Calculated properties

formula & case & functional & result \\
\hline
gaseous H2NO⁺ & singlet, cation of: aminoxyl radical & ωB97X-D3(BJ) & interatomic distance d(N-O) 1.165 Å; N–H distance (center to ligand) 1.045 Å; H–N–H angle 120 degrees; H–N–O interatomic angle 120 degrees \\
gaseous ClNO2 & name: nitryl chloride & ωB97X-D3(BJ) & N–O distance (center to ligand) 1.185 Å; interatomic distance d(N-Cl) 1.822 Å; Cl–N–O interatomic angle 114 degrees; O–N–O angle 131 degrees \\